## GeSi5 (P-3m1), +1% uniaxial strain along [0001]
DFT (PBEsol) results
remark: doubtful: the gap is so narrow that the bands may be inverted
conduction-band effective mass: 0.26 m0

## Y2C (R-3m)
HSE06 hybrid DFT results
density of states within about 0.2 eV of the Fermi energy: 0.567 states/eV per atom
⟨vF⟩: 2.236 10⁵ m/s
G_Hill: 36.81 GPa
Hill Young's modulus EH: 93.76 GPa
C11: 163.4 GPa
C12: 44.72 GPa

## Sc3CuO (Cmcm), at 3 GPa
r2SCAN meta-GGA results
volume per atom: 16 Å³ per atom

## orthorhombic Fe1 Ni14 Pt1 (Amm2, #38)
MACE-MPA-0 (machine-learned potential) results
remark: without LO-TO splitting
top zone-centre optical mode: 287 1/cm

## hexagonal Re1 Se1 Te1 (P63mc, #186)
DFT-LDA results
density of states within about 0.2 eV of the Fermi energy: 0.958 states/eV per atom

## tetragonal As1 Bi1 Sc2 (P4/mmm, #123)
r2SCAN meta-GGA results
C33: 169.7 GPa
C44: 34.80 GPa
Poisson's ratio (Voigt–Reuss–Hill average): 0.245
longitudinal acoustic velocity (polycrystalline average): 4.607 km s⁻¹
transverse wave speed cT in a polycrystalline solid: 2.678 km s⁻¹
Debye characteristic temperature from elastic data: 306.8 K

## Ba2RuZnN (P4/mmm)
DFT (PBEsol) results
density of states within about 0.2 eV of the Fermi energy: 0.520 states/eV per atom
G_Hill: 30.28 GPa
Hill Young's modulus EH: 78.28 GPa
C11: 105.4 GPa
C12: 12.65 GPa
C13: 26.85 GPa

## Ta5Mn3 (P4/mmm)
DFT (PBEsol) results
formation energy: -0.2 eV/atom

## δ-Ni2Al3 (P-3m1)
AM05 results
formation energy: -0.6 eV/atom
measured: formation enthalpy = -282.6 kJ/mol (δ)

## monoclinic Al2 Ni1 (C2/m, #12), (100) in-plane biaxial strain of -0.75%
r2SCAN meta-GGA results
density of states within about 0.2 eV of the Fermi energy: 0.385 states/eV per atom
ΔE vs. the undeformed cell: 1.350 meV/atom
direction-averaged in-plane stress σip (positive for tension): -1.997 GPa

## tetragonal B2 C1 Rh2 Y1 (I4/mmm, #139)
HSE12 results
density of states within about 0.2 eV of the Fermi energy: 0.200 states/eV per atom

## rhombohedral Mo1 Ti4 (R-3m, #166)
DFT (PBEsol) results
K0: 136 GPa

## trigonal C6 Hf1 Si2 Ti3 (P3m1, #156)
MACE-MPA-0 (machine-learned potential) results
volume per atom: 13 Å³ per atom

## tetragonal Co3 Ni2 Si5 (P4/mmm, #123)
PET-OMat-S (machine-learned potential) results
C44: 58.34 GPa
Poisson's ratio (Voigt–Reuss–Hill average): 0.426

## tetragonal Bi2 Fe1 O6 Sc1 (P4/mmm, #123), lattice fixed to that of Bi2FeAlO6
AM05 results
calculated VBM–CBM gap: 0.0 eV

## orthorhombic Al6 Co5 (Immm, #71), uniaxially strained by +0.8% along [100]
r2SCAN meta-GGA results
density of states within about 0.4 eV of the Fermi energy: 0.396 states/eV per atom
ΔE vs. the undeformed cell: 0.756 meV/atom
tension-positive uniaxial stress: 2.496 GPa